First-principles data

crystal & symmetry & case & method & result \\
\hline
Ru4IrNiAl4 & P4mm & (110) slab, 6.2 Å film & PBEsol & DOS near E_F (about ±0.2 eV) 1.151 states/eV per atom \\
hexagonal Cu3P & - & neutral missing Cu atom (v_Cu) (site 4 of 4), 24-atom cell & r²SCAN & average outward breathing displacement of the defect's nearest neighbours -0.032 angstrom; maximum host-atom displacement 0.121 angstrom \\
BaSr3Zn2 & P4mm & - & HSE06 & calculated bandgap 0.0 eV \\
Ir14PtAl3 & Pm & far pair & PBEsol & DOS near E_F (about ±0.4 eV) 0.855 states/eV per atom; binding energy E_b of the defect pair (negative for attraction) 0.166 eV \\